Q: What does r2SCAN with spin–orbit coupling give for electrons in LiYMo2O8 [P-1] (remark: The electrons are so heavy that they may hop rather than move in bands, which the calculation assumes)?
A: The thermopower at 600 K for a doping level of 1e+18 cm⁻³ is -823 μV/K, the thermopower at 600 K for a doping level of 1e+19 cm⁻³ is -624 μV/K, the thermopower at 600 K for a doping level of 1e+20 cm⁻³ is -426 μV/K and the thermopower at 600 K for a doping level of 1e+21 cm⁻³ is -226 μV/K.

Task: estimate the r2SCAN with spin–orbit coupling result for electrons in β-KSiH3 [Pnma].
Answer: thermopower at 600 K for a doping level of 1e+18 cm⁻³ -625 μV/K, thermopower at 600 K for a doping level of 1e+19 cm⁻³ -430 μV/K, thermopower at 600 K for a doping level of 1e+20 cm⁻³ -257 μV/K and thermopower at 600 K for a doping level of 1e+21 cm⁻³ -138 μV/K

Q: What does HSE06 with spin–orbit coupling give for electron transport in orthorhombic BaMg$_5$Si$_3$ [Cmcm]?
A: The thermopower at 600 K for a doping level of 1e+18 cm⁻³ is -2 μV/K, the thermopower at 600 K for a doping level of 1e+19 cm⁻³ is -47 μV/K, the thermopower at 600 K for a doping level of 1e+20 cm⁻³ is -154 μV/K and the thermopower at 600 K for a doping level of 1e+21 cm⁻³ is -52 μV/K.

Q: What does r2SCAN with spin–orbit coupling give for free holes in tetragonal PbSe$_2$ [I4/mcm] (remark: The undoped crystal's own electrons and holes change the coefficient by 10 μV/K or more up to 10²⁰ per cm³ at 300 K, up to 10²⁰ at 600 K and up to 10²⁰ at 900 K, and the second set's often at heavier doping and lower temperature too. Those values, of which some even have their sign reversed, hang on the overlap, and on giving electrons and holes the same relaxation time. r2SCAN can close a real gap. HSE06 gives these bands no gap)?
A: The thermopower at 600 K for a doping level of 1e+18 cm⁻³ is -23 μV/K, the thermopower at 600 K for a doping level of 1e+19 cm⁻³ is -15 μV/K, the thermopower at 600 K for a doping level of 1e+20 cm⁻³ is 65 μV/K and the thermopower at 600 K for a doping level of 1e+21 cm⁻³ is 55 μV/K.

Task: estimate the r2SCAN with spin–orbit coupling result for electron transport in tetragonal CaIr$_2$Ge$_2$ [I4/mmm] (remark: The undoped crystal's own electrons and holes change the coefficient by 10 μV/K or more up to 10²¹ per cm³ at 300 K, up to 10²¹ at 600 K and up to 10²¹ at 900 K, and the second set's often at heavier doping and lower temperature too. Those values hang on the overlap, and on giving electrons and holes the same relaxation time).
Answer: thermopower at 600 K for a doping level of 1e+18 cm⁻³ -1 μV/K, thermopower at 600 K for a doping level of 1e+19 cm⁻³ -1 μV/K, thermopower at 600 K for a doping level of 1e+20 cm⁻³ -1 μV/K and thermopower at 600 K for a doping level of 1e+21 cm⁻³ -1 μV/K

Task: estimate the HSE06 with spin–orbit coupling result for electrons in Mg3SeS2 [Cc].
Answer: thermopower at 600 K for a doping level of 1e+18 cm⁻³ -405 μV/K, thermopower at 600 K for a doping level of 1e+19 cm⁻³ -215 μV/K and thermopower at 600 K for a doping level of 1e+20 cm⁻³ -85 μV/K

Task: estimate the HSE06 with spin–orbit coupling result for electron transport in orthorhombic SrAg$_2$GeSe$_4$ [I222].
Answer: thermopower at 600 K for a doping level of 1e+18 cm⁻³ -487 μV/K, thermopower at 600 K for a doping level of 1e+19 cm⁻³ -294 μV/K, thermopower at 600 K for a doping level of 1e+20 cm⁻³ -129 μV/K and thermopower at 600 K for a doping level of 1e+21 cm⁻³ -73 μV/K

Task: estimate the r2SCAN with spin–orbit coupling result for electrons in Mo2SeS3 [P3m1] (remark: The undoped crystal's own electrons and holes change the coefficient by 10 μV/K or more up to 10¹⁹ per cm³ at 900 K, and the second set's often at heavier doping and lower temperature too. Those values hang on the gap, and on giving electrons and holes the same relaxation time. r2SCAN usually makes a gap too narrow. HSE06 gives these bands a gap of 1.16 eV).
Answer: thermopower at 600 K for a doping level of 1e+18 cm⁻³ -627 μV/K, thermopower at 600 K for a doping level of 1e+19 cm⁻³ -432 μV/K, thermopower at 600 K for a doping level of 1e+20 cm⁻³ -241 μV/K and thermopower at 600 K for a doping level of 1e+21 cm⁻³ -108 μV/K

Q: What does r2SCAN with spin–orbit coupling give for free holes in orthorhombic KMg(NH)(NH$_2$) [Pnma]?
A: The thermopower at 600 K for a doping level of 1e+18 cm⁻³ is 726 μV/K, the thermopower at 600 K for a doping level of 1e+19 cm⁻³ is 527 μV/K, the thermopower at 600 K for a doping level of 1e+20 cm⁻³ is 328 μV/K and the thermopower at 600 K for a doping level of 1e+21 cm⁻³ is 117 μV/K.

Task: estimate the r2SCAN with spin–orbit coupling result for holes in HfGeO4 [I41/a].
Answer: thermopower at 600 K for a doping level of 1e+18 cm⁻³ 843 μV/K, thermopower at 600 K for a doping level of 1e+19 cm⁻³ 645 μV/K, thermopower at 600 K for a doping level of 1e+20 cm⁻³ 447 μV/K and thermopower at 600 K for a doping level of 1e+21 cm⁻³ 250 μV/K

Task: estimate the HSE06 with spin–orbit coupling result for free holes in CaIrO3-type MgGeO$_3$.
Answer: thermopower at 600 K for a doping level of 1e+18 cm⁻³ 788 μV/K, thermopower at 600 K for a doping level of 1e+19 cm⁻³ 590 μV/K, thermopower at 600 K for a doping level of 1e+20 cm⁻³ 395 μV/K and thermopower at 600 K for a doping level of 1e+21 cm⁻³ 220 μV/K

Q: What does HSE06 with spin–orbit coupling give for electron transport in trigonal Mo$_3$Te$_2$S$_4$ [P3m1]?
A: The thermopower at 600 K for a doping level of 1e+18 cm⁻³ is -2 μV/K, the thermopower at 600 K for a doping level of 1e+19 cm⁻³ is -3 μV/K, the thermopower at 600 K for a doping level of 1e+20 cm⁻³ is -5 μV/K and the thermopower at 600 K for a doping level of 1e+21 cm⁻³ is -32 μV/K.

Task: estimate the r2SCAN with spin–orbit coupling result for electron transport in cubic Sn$_3$As$_4$ [P$\bar{4}$3m] (remark: The undoped crystal's own electrons and holes change the coefficient by 10 μV/K or more up to 10¹⁸ per cm³ at 900 K, and the second set's often at heavier doping and lower temperature too. Those values hang on the gap, and on giving electrons and holes the same relaxation time. r2SCAN usually makes a gap too narrow. HSE06 gives these bands a gap of 1.09 eV).
Answer: thermopower at 600 K for a doping level of 1e+18 cm⁻³ -536 μV/K, thermopower at 600 K for a doping level of 1e+19 cm⁻³ -342 μV/K, thermopower at 600 K for a doping level of 1e+20 cm⁻³ -170 μV/K and thermopower at 600 K for a doping level of 1e+21 cm⁻³ -70 μV/K

Q: What does r2SCAN with spin–orbit coupling give for holes in rhombohedral Bi2Te3 [R-3m] (remark: The undoped crystal's own electrons and holes change the coefficient by 10 μV/K or more up to 10¹⁹ per cm³ at 300 K, up to 10²⁰ at 600 K and up to 10²⁰ at 900 K, and the second set's often at heavier doping and lower temperature too. Those values hang on the gap, and on giving electrons and holes the same relaxation time. r2SCAN usually makes a gap too narrow. HSE06 gives these bands a gap of 0.10 eV)?
A: The thermopower at 600 K for a doping level of 1e+18 cm⁻³ is 19 μV/K, the thermopower at 600 K for a doping level of 1e+19 cm⁻³ is 69 μV/K, the thermopower at 600 K for a doping level of 1e+20 cm⁻³ is 169 μV/K and the thermopower at 600 K for a doping level of 1e+21 cm⁻³ is 83 μV/K.

Q: What does r2SCAN with spin–orbit coupling give for electron transport in rhombohedral Ca$_2$Hf$_7$O$_{16}$ [R$\bar{3}$]?
A: The thermopower at 600 K for a doping level of 1e+18 cm⁻³ is -763 μV/K, the thermopower at 600 K for a doping level of 1e+19 cm⁻³ is -565 μV/K, the thermopower at 600 K for a doping level of 1e+20 cm⁻³ is -366 μV/K and the thermopower at 600 K for a doping level of 1e+21 cm⁻³ is -162 μV/K.

Q: What does HSE06 with spin–orbit coupling give for free holes in orthorhombic BaS$_3$ [P2$_1$2$_1$2]?
A: The thermopower at 600 K for a doping level of 1e+18 cm⁻³ is 732 μV/K, the thermopower at 600 K for a doping level of 1e+19 cm⁻³ is 534 μV/K, the thermopower at 600 K for a doping level of 1e+20 cm⁻³ is 336 μV/K and the thermopower at 600 K for a doping level of 1e+21 cm⁻³ is 143 μV/K.